First-principles data

| Compound | Space group | Case | Functional | Remark | Result |
|---|---|---|---|---|---|
| tetragonal NiTa4P | P4/mcc, No. 124 | - | optB86b-vdW | - | density of states within about 0.4 eV of the Fermi energy 0.740 states/eV per atom |
| MgLa14Bi | P4/mmm | - | AM05 | - | density of states within about 0.4 eV of the Fermi energy 1.461 states/eV per atom |
| PdNiSb | F-43m | Si substituting for Sb, 1 in 8 | BEEF-vdW | - | density of states within about 0.4 eV of the Fermi energy 0.720 states/eV per atom |
| orthorhombic Sn2ZrHf5Ge | Amm2, No. 38 | - | vdW-DF2 | - | density of states within about 0.4 eV of the Fermi energy 0.565 states/eV per atom |
| monoclinic Ni2Zr5 | C2/c, No. 15 | - | LDA | - | density of states within about 0.4 eV of the Fermi energy 1.199 states/eV per atom |
| monoclinic Al2In2N3Sb | Pm, No. 6 | Si on the N site (site 3 of 6), 1/12 substitution | r²SCAN+D3(BJ) | - | density of states within about 0.4 eV of the Fermi energy 0.116 states/eV per atom |
| rhombohedral SnPd3NiAg | R3m, No. 160 | - | GAM | - | density of states within about 0.4 eV of the Fermi energy 0.917 states/eV per atom |
| Sr2RhPtN | P4/mmm | O substituting for N, 1 in 6 | PBEsol | - | density of states within about 0.4 eV of the Fermi energy 0.366 states/eV per atom |
| monoclinic Nb2TaC3 | C2/m, No. 12 | neutral Nb monovacancy (site 3 of 3), calculated in a cell of 36 atoms | r²SCAN+SOC | - | density of states within about 0.4 eV of the Fermi energy 0.281 states/eV per atom |
| ZrNb2N3 | R32 | - | HSE12 | - | density of states within about 0.4 eV of the Fermi energy 0.247 states/eV per atom |
| trigonal Al3Ti3Si2C4 | P-3m1, No. 164 | - | HSE06 | - | density of states within about 0.4 eV of the Fermi energy 0.183 states/eV per atom |
| ZrNiAl | P-62m | Sc substituting for Zr, 1 in 9 | r2SCAN | - | density of states within about 0.4 eV of the Fermi energy 0.501 states/eV per atom |
| ZrTi2V3C6 | C2/m | - | BEEF-vdW | - | density of states within about 0.4 eV of the Fermi energy 0.421 states/eV per atom |
| L21 FeCo2Si | - | Rh on the Co site, 1/16 substitution | OFR2 | - | density of states within about 0.4 eV of the Fermi energy 0.877 states/eV per atom; spin polarization P close to the Fermi level -63.18 %; total spin magnetic moment of the cell 44.41 μB; highest spin moment of any atom 2.865 μB |
| monoclinic In5N4P | Cm, No. 8 | O on the N site (site 4 of 4), 1/12 substitution | r2SCAN | - | density of states within about 0.4 eV of the Fermi energy 0.092 states/eV per atom |
| orthorhombic Ga4Zn3MgBa2 | C222, No. 21 | Au on the Zn site (5-fold site), 1/9 substitution | optPBE-vdW | - | density of states within about 0.4 eV of the Fermi energy 0.536 states/eV per atom |
| rhombohedral CoFe6 | R-3m, No. 166 | neutral Fe monovacancy (next to 8 Fe), calculated in a cell of 28 atoms | HSE03 | - | density of states within about 0.4 eV of the Fermi energy 0.416 states/eV per atom; spin polarization P close to the Fermi level -47.86 %; total spin magnetic moment of the cell 71.52 μB; highest spin moment of any atom 3.104 μB |
| ZrWMo2S8 | P3m1 | neutral Mo vacancy (site 1 of 2), 36-atom cell | r²SCAN+SOC | doubtful: the cells may differ in a second way, such as a distortion that only some of them made, so their differences needn't come from the stated change | density of states within about 0.4 eV of the Fermi energy 0.170 states/eV per atom |
| TiNbMo6 | Amm2 | neutral Mo vacancy (site 4 of 4), 32-atom cell | r²SCAN+SOC | - | density of states within about 0.4 eV of the Fermi energy 0.703 states/eV per atom |
| Ta3NbN5 | Cm | - | MS1 | - | density of states within about 0.4 eV of the Fermi energy 0.189 states/eV per atom |
| 2H-NbSe2 | - | Ru on the Nb site, 1/8 substitution | r²SCAN+D3(BJ) | doubtful: the average over energy may be far from the value at the Fermi level itself, and can even change the other way | density of states within about 0.4 eV of the Fermi energy 0.482 states/eV per atom |
| TiF | - | O substituting for F in a sheet, 1 in 18 | HSE06 | - | density of states within about 0.4 eV of the Fermi energy 0.084 states/eV per atom |
| orthorhombic Nb2Hf2CN2 | Imm2, No. 44 | - | r2SCAN | - | density of states within about 0.4 eV of the Fermi energy 0.387 states/eV per atom |
| YRuPdSi2 | I-4m2 | - | r²SCAN+SOC | - | density of states within about 0.4 eV of the Fermi energy 0.418 states/eV per atom |
| rhombohedral Ga4Pd2PtBa | R-3m, No. 166 | neutral N interstitial, calculated in a cell of 32 atoms | SG4 | - | density of states within about 0.4 eV of the Fermi energy 0.379 states/eV per atom |
| tetragonal W3Ta5 | P4/mmm, No. 123 | Zr on the Ta site (site 3 of 3), 1/20 substitution | PBEsol | - | density of states within about 0.4 eV of the Fermi energy 0.927 states/eV per atom |
| monoclinic Sn3Ge2Si7 | Cm, No. 8 | - | TM | - | density of states within about 0.4 eV of the Fermi energy 0.108 states/eV per atom |
| AlZr3C2 MAX phase | - | Pb on the Zr site (6-fold site), 1/18 substitution | r2SCAN | - | density of states within about 0.4 eV of the Fermi energy 0.323 states/eV per atom |
| tetragonal PdRhY2 | I4/mmm, No. 139 | - | HSE06 | - | density of states within about 0.4 eV of the Fermi energy 0.442 states/eV per atom |
| corundum-type V2O3 | - | Mg on the vanadium site, 25% Mg doping | AM05 | - | density of states within about 0.4 eV of the Fermi energy 0.622 states/eV per atom; spin polarization P close to the Fermi level 85.28 %; total spin magnetic moment of the cell 4.975 μB; highest spin moment of any atom 1.615 μB |
| trigonal Zn8Ca3Sr | P3m1, No. 156 | neutral Zn monovacancy (site 1 of 4), calculated in a cell of 36 atoms | HSE06 | - | density of states within about 0.4 eV of the Fermi energy 0.408 states/eV per atom |
| tetragonal InCr2Se4 | I41/amd, No. 141 | Zn on the In site, 1/4 substitution | r2SCAN | - | density of states within about 0.4 eV of the Fermi energy 0.299 states/eV per atom; spin polarization P close to the Fermi level 77.43 %; total spin magnetic moment of the cell 26.39 μB; highest spin moment of any atom 3.314 μB |